HgSnAs in C2, no. 5 | r2SCAN meta-GGA | density: 7.920 g/cm³ | mean distance to the nearest neighbour: 2.618 Å | lattice constant a: 7.493 Å | lattice constant b: 7.009 Å | lattice constant c: 7.222 Å | β of the conventional cell: 119.3 °
Zn10SeSTe8 in C222 | DFT (PBEsol) | density: 5.613 g/cm³ | mean distance to the nearest neighbour: 2.552 Å | lattice constant a: 5.972 Å | lattice constant b: 29.62 Å | lattice constant c: 5.972 Å | mean distance from the Zn site to its 4 nearest neighbours: 2.581 Å
PbGe2Se3 in P2_1/m, no. 11 | DFT (PBEsol) | density: 6.855 g/cm³ | mean distance to the nearest neighbour: 2.760 Å | lattice constant a: 6.888 Å | lattice constant b: 3.980 Å | lattice constant c: 10.66 Å | β of the conventional cell: 102.3 °
PdGeTe3 in C2/m, no. 12 | r2SCAN+rVV10 | density: 6.164 g/cm³ | mean distance to the nearest neighbour: 2.608 Å | lattice constant a: 15.90 Å | lattice constant b: 3.945 Å | β of the conventional cell: 104.5 ° | mean distance from the Te site to its first shell of neighbours: 2.617 Å
MnPd5Co6 in Cmmm, no. 65 | DFT (PBEsol) | density: 10.39 g/cm³ | mean distance to the nearest neighbour: 2.583 Å | lattice constant a: 3.681 Å | lattice constant b: 11.03 Å | lattice constant c: 7.404 Å | mean distance from the Pd site to its 12 nearest neighbours: 2.610 Å
V3FeN in Cmcm | r2SCAN meta-GGA | density: 6.780 g/cm³ | mean distance to the nearest neighbour: 2.067 Å | lattice constant a: 2.832 Å | lattice constant b: 9.988 Å | lattice constant c: 7.713 Å | mean distance from the Fe site to its 8 nearest neighbours: 2.450 Å
BaPd2Cd in Pmmn, no. 59 | r2SCAN meta-GGA | density: 7.507 g/cm³ | mean distance to the nearest neighbour: 2.839 Å | lattice constant a: 4.635 Å | lattice constant b: 7.399 Å | lattice constant c: 5.966 Å | mean distance from the Cd site to its 6 nearest neighbours: 2.739 Å
VHfS4 in I-4, no. 82, antiferromagnetic order between adjacent (101) planes | DFT (PBEsol) | density: 4.095 g/cm³ | mean distance to the nearest neighbour: 2.226 Å
NbMoCdC in P-3m1 | r2SCAN meta-GGA | density: 8.563 g/cm³ | mean distance to the nearest neighbour: 2.356 Å | lattice constant a: 3.125 Å | lattice constant c: 14.37 Å | mean distance from the Cd site to its 12 nearest neighbours: 3.082 Å
InPbI3 in Cmcm, no. 63 | r2SCAN meta-GGA | density: 5.577 g/cm³ | mean distance to the nearest neighbour: 3.276 Å | lattice constant a: 4.659 Å | lattice constant b: 15.13 Å | lattice constant c: 11.88 Å | mean distance from the In site to its 8 nearest neighbours: 3.679 Å
Cu3Ga in Fm-3m, no. 225 | r2SCAN meta-GGA | density: 8.872 g/cm³ | mean distance to the nearest neighbour: 2.511 Å | lattice constant a: 5.798 Å | mean distance from the Cu site to its 8 nearest neighbours: 2.511 Å
NpIn3 in Pm-3m | DFT (PBEsol) | density: 10.22 g/cm³ | mean distance to the nearest neighbour: 3.221 Å | lattice constant a: 4.555 Å | mean distance from the In site to its 12 nearest neighbours: 3.221 Å